Calculated properties

HfS2/Ga2S3 heterobilayer with polar α-In2Se3-type Ga2S3, 1×1 on 1×1 cells, the polar layer strained to fit, the polar layer's dipole away from HfS2, which lies on its sixfold side by optB86b-vdW (remark: not checked against measurements) -> valence band edge E_v of HfS2 referenced to the vacuum level beneath the polar layer -5.092 eV, CBM of HfS2 relative to the CBM of the polar layer -0.192 eV, conduction band minimum of HfS2 relative to the vacuum level below the polar layer -3.964 eV
zincblende SiGe, V_Ge-V_Si associate, an ordered alloy, charge -2, spin 1, about Cs symmetry, nucleus: Ge with 4 Si at 2.40 to 2.43 Å, 4.06 Å from the atom with the most spin, mean of 2 alike by PBEsol on HSE06 geometries (remark: not a gapped ground state in this method) -> spin density integrated over the atom's Voronoi cell 0.029 electrons
Ga4NiY in No. 63, r2SCAN structure, axes a < c < b by r2SCAN + SOC -> ballistic conductance per unit area across the (001) plane 0.511 ×10¹⁵ S/m², ballistic conductance per unit area across the (100) plane 0.536 ×10¹⁵ S/m², ballistic conductance per unit area across the (010) plane 0.361 ×10¹⁵ S/m², ballistic conductance per unit area across the (110) plane 0.524 ×10¹⁵ S/m², ballistic conductance per unit area across the (101) plane 0.520 ×10¹⁵ S/m², ballistic conductance per unit area across the (011) plane 0.484 ×10¹⁵ S/m²
the reaction CoH(PF3)4* → Co(PF3)4* + H* on Al/Co-terminated CoAl(110) precovered with 1.9 PF3 per nm², 1.6 nm² cell by harmonic transition-state theory on RPBE//rev-vdW-DF2 (remark: the program warned about an electronic state; may be too fast, as any rise to the separated fragments isn't counted) -> log10 γ (reaction probability per gas-phase collision with the surface, no blocking by the layer, 300 °C) -14.3
scandium interstitial in amorphous SiO2, charge 0, mean over cells' lowest sites by HSE06 on r2SCAN geometries (remark: not checked against measurements; a learned potential made the glass) -> solution energy relative to a free Sc atom -3.03 eV
cubic SiC (3C, F-43m) with 6.25% of the silicon atoms replaced by nitrogen (3.0×10²¹ cm⁻³), periodic array of neutral dopants, at the undoped r2SCAN lattice, site symmetry 3m, no spin-orbit coupling by HSE06 on r2SCAN geometries (remark: not checked against measurements; the valence band edge is ill-defined) -> computed mean height above the valence band edge of the minority-spin impurity band in the forbidden gap 0.34 eV, computed bottom of the in-gap minority-spin impurity band, measured from the valence band maximum 0.05 eV, computed upper edge of the minority-spin impurity band in the gap, measured from the valence band maximum 0.82 eV, minority-spin (↓) in-gap IB filling 100 %, degree of localisation on N of the minority-spin impurity band in the gap 27 %, projection of the spin-down (minority) in-gap impurity band onto the atoms adjacent to N 27 %
aluminum interstitial in amorphous W2C, relaxed from the largest voids, mean over sites by r2SCAN (remark: a learned potential made the glass) -> Al Bader charge in the transition state for the lowest-barrier migration hop 2.07 e, Bader volume of Al at the transition state of the easiest hop 5.2 Å³, Al magnetic moment at the saddle point of the easiest hop 0.0 Bohr magnetons, distance from Al to its nearest atom at the easiest hop's saddle 1.98 angstrom
gas-phase reaction Mo(EtCp)(CO)2(NO) → Mo(CO)2(NO) + EtCp by PBE0-D3(BJ) (remark: not checked against measurements) -> enthalpy of bond dissociation at 298 K 479.2 kJ mol⁻¹, reaction entropy at a temperature of 298 K and a pressure of 1 bar 216 J/(mol K)
In-doped wurtzite GaN with In on 33.3% of cation sites, (0001) film at +2% biaxial strain, one quasi-random Ga32In16N48 cell, single domain by r2SCAN+rVV10 -> clamped-ion piezoelectric constant e33 -0.77 C/m², e33^int 2.03 C/m², clamped-ion elastic stiffness constant c33 375 GPa
gaseous TiMeF, name: fluoro(methyl)titanium by ωB97M-V//ωB97X-D3(BJ) -> Ti(3d) character of the hole left by vertical ionisation 47 %, Ti(4s) character of the hole left by vertical ionisation 44 %, ionized-orbital character not attributable to occupied free-atom shells (vertical ionization) 5 %, r_rms of the orbital vacated on vertical ionisation 1.6 angstrom
trisilylamine adsorbed on hydroxylated monoclinic ZrO2(-111), with 4.5 bridging OH per nm², coverage 0.75 per nm², intact by ωB97M-V//r2SCAN+rVV10 (remark: not checked against measurements) -> E_ads (negative for stable adsorption) -1.54 eV
gas-phase dissociation Ga(allyl)Me2 → GaMe2 + allyl by r2SCAN-D4//ωB97X-D3(BJ) (remark: not checked against measurements) -> BDE(0 K) 2.30 eV
cubic BAs in F-43m, W on B's site, charge -1, W relaxed off the site, like an interstitial beside a vacancy, no free-carrier scattering, 1e20 defects/cm³ by HSE06 (partly with r2SCAN force constants) + T-matrix and Boltzmann transport (remark: the same calculation in r2SCAN missed its lab check on dopants that give free carriers; rough, as its electronic state depends on the k-points; rough, as it relaxed to another structure than r2SCAN's; that move may be an artifact of one k-point) -> lattice thermal conductivity (T = 300 K, boundary mean free path Λ_b = 20 nm) 12.3 W/(m K), lattice thermal conductivity (T = 300 K, boundary mean free path Λ_b = 100 nm) 21.1 W/(m K), lattice thermal conductivity (T = 300 K, boundary mean free path Λ_b = 1000 nm) 31.7 W/(m K)
V adatom on free-standing h-BN monolayer containing a four-atom nanopore (one N and its three nearest neighbours) with O in place of its 6 rim atoms, where it lands by r2SCAN+rVV10 -> net Bader charge of V 0.20 e, m_Hirshfeld(V) 4.47 Bohr magnetons, total spin magnetic moment 5 Bohr magnetons, nearest-neighbor V–O distance 2.19 angstrom
fluorine-on-oxygen substitutional defect in amorphous indium-gallium-zinc oxide (In:Ga:Zn molar ratio of 3:1:2), charge -1, as a fluoride ion, with two electrons trapped near it, with F bonded to Ga at 1.98 Å, In at 2.23 Å by r2SCAN (remark: a learned potential made the glass; in a larger cell the conduction band may take its electrons) -> harmonic frequency of the defect's highest localized mode with the host clamped 340 cm-1, Bader partial charge on that fluorine -0.81 e
LaPt5 in P6/mmm, r2SCAN structure by PBEsol + Boltzmann transport with a constant mean free path (remark: not checked against measurements) -> transverse ordinary magnetoresistance Δρ/ρ_0 (three-axis mean, B × mean free path = 100 T·nm) 3.4 %, transverse ordinary magnetoresistance Δρ/ρ_0 (three-axis mean, B × mean free path = 1000 T·nm) 66 %, relative resistivity change from orbital motion in a longitudinal magnetic field, averaged over three axes at Bℓ = 100 T nm 1.8 %, relative resistivity change from orbital motion in a longitudinal magnetic field, averaged over three axes at Bℓ = 1000 T nm 24 %
neutral aqueous hydrolysis of Si(OH)2F–OSiH3 (a cluster mimicking SiO2) at the Si–O bond, 3 further explicit waters, in pure water, associative path by r2SCAN-D4/SMD//B3LYP-D4 (remark: this method missed its lab check; in ωB97M-V/SMD it lies below a neighboring minimum, so is no barrier from that side) -> Gibbs energy ΔG of transition state 2 (transfer of hydrogen) relative to the infinitely separated reactants at 25 °C 34.0 kJ mol⁻¹
single layer of SnS-type GeSe, at -2% strain along the zigzag axis with the other axis held, relaxed from a polar start by PBEsol with spin-orbit coupling (remark: not checked against measurements) -> valence band maximum relative to the vacuum above (at 0.80 of the way from Γ to X) -4.066 eV, E_C − E_vac,top at 0.81 of the Γ→Y path -3.524 eV
free pair of neutral carbon and iridium atoms, lowest electronic state found, relative to the separate atoms by scalar-relativistic MP2 (remark: not checked against measurements; lacks spin-orbit coupling, which matters here) -> V(r = 0.8 Å) 121.7 eV, V(r = 0.9 Å) 66.16 eV, V(r = 1 Å) 34.26 eV, V(r = 1.1 Å) 15.57 eV, V(r = 1.2 Å) 4.445 eV, V(r = 1.3 Å) -2.159 eV
gas-phase silylation reaction RhCl(CO)2 + Si2H6 → Rh(SiH3)(CO)2 + SiH3Cl by r2SCAN-D4//ωB97X-D3(BJ) (remark: not checked against measurements; the saddle lies below the separated products) -> activation enthalpy at 298 K relative to the separated reactants on the singlet surface -94.7 kJ mol⁻¹
pristine Co(0001), C atom (in C4H10Al; bonded to 2 H, C and Al; C-C 1.53 Å, C-Al 2.03 Å) of reacted AlEt3 (split into C4H10Al (on Co) and C2H5 (on Co)), coverage 1.19 per nm² by r2SCAN on r2SCAN+rVV10 geometries (remark: other products may be lower) -> ground-state Bader charge of C -0.65 e, C Bader charge (core-hole state, incl. hole charge) -1.30 e, Bader electrons gained by the adsorbate upon core-hole creation (overestimates the charge transfer) 0.64
Cl/Si(001)-(2×1), reaction Si2H6(g) + Cl* → SiH3* + SiH3Cl(g) (exchange with a surface group; the two bonds swap partners) at a surface Si atom, 2.36 nm² cell by HSE06-D3(BJ)//r2SCAN+rVV10 (remark: not checked against measurements; includes a rearrangement after desorption) -> energy required to desorb the gaseous product -0.06 eV
F on O's site in amorphous In-Ga-Zn oxide (In:Ga:Zn = 2:2:1), at an O site originally bonded to Ga at 1.83 Å, Ga at 1.99 Å, In at 2.14 Å by HSE06 (relaxed in HSE06) (remark: a learned potential made the glass; not checked against measurements; one site in one model) -> E_CBM - E(-/+) -0.79 eV
bromine-modified In2O3(111) (bixbyite, bare starting surface, 5.1 substitutions/nm², each replacing one O with 2 Br), 1.78 nm² cell by HSE06//r2SCAN+rVV10 (remark: a rebuilt layer, which a real surface needn't reach) -> valence band maximum of the slab's upper half relative to vacuum -8.12 eV, lowest empty level of the top half of the slab, measured from vacuum -5.12 eV